* (101) surface of α-cristobalite SiO₂ bearing 2.4 trimethylsiloxy and 2.4 OH groups per square nanometer, reacted Sn(NMe2)4 (split into C4H12N2Sn (with no bond to the surface), C2H6N (on Si) and C3H9N (with CH3 from the slab, with no bond to the surface)), coverage 0.61 per nm²: r²SCAN on r²SCAN+rVV10 geometries (remark: one of several forms of this termination; other products may be lower) vacuum level (VL) shift due to the adsorbate, referenced to the adsorbate-free surface -0.21 eV